Compound & Space group & Functional & Calculated smallest direct gap [eV] \\
\hline
AlB2N4Sc & Pm, monoclinic & LAK & 2.857 \\